With PBE0, we obtain for CsRb2CeCl6 in R3, No. 146 a volume of 40.5 Å³/atom.
Calculations on ordered Ga$_{0.75}$Al$_{0.25}$P$_{0.25}$As$_{0.75}$ in Pmm2 ((001) plane strained biaxially by +0.5%) with mBEEF (remark: doubtful: the cell may not be fully relaxed) yield an energy relative to the unstrained cell of 0.839 meV/atom and a mean in-plane stress, positive in tension of 0.825 GPa.
Calculations on ordered ZrS$_{0.5}$TeSe$_{0.5}$ in Cm with r2SCAN+D3(BJ) yield a density of 5.440 g/cm³, a mean distance to the nearest neighbour of 2.692 Å, a mean distance from Se to its 3 nearest neighbours of 2.675 Å and a mean distance from Te to its 3 nearest neighbours of 2.917 Å.
Calculations on ScIr$_{2}$AuB$_{2}$ in Cmmm with PET-OMat-S (machine-learned potential) yield a volume of 13.8 Å³/atom.
With r²SCAN, we obtain for AlB$_{3}$N$_{4}$ in P-43m (+3% uniaxial deformation along [111], cell otherwise fixed) an energy relative to the unstrained cell of 12.79 meV/atom and a uniaxial stress, positive in tension of 19.32 GPa.
With HSE06, we obtain for MgAgP in P4/nmm a lowest optical phonon at the zone centre (negative if imaginary) of 60.57 cm⁻¹.
With r²SCAN, we obtain for K$_{5}$PS in P4/mmm (remark: doubtful) a hole mass (harmonic mean over directions) of 0.813 m_e.
With PBEsol, we obtain for Ca4AsSeSCl in I-4m2 (+1% uniaxial strain along [100]) (remark: doubtful) a static dielectric constant of 13.4.
With PET-MAD-S 1.6 (machine-learned potential), we obtain for GaAlBAs$_{3}$ in Imm2 a formation energy of -0.22 eV/atom.
With HSE06, we obtain for LiHfPtTl in F-43m a mean electron effective mass of 1.02 m_e.
With HSE06, we obtain for MgCd2O3 in P-3m1 a calculated band gap of 2.03 eV.
Calculations on ordered Ge$_{0.5}$Sn$_{0.5}$S$_{0.75}$Se$_{0.25}$ in Cm with SevenNet-l3i5 (machine-learned potential) yield a volume of 24.4 Å³/atom.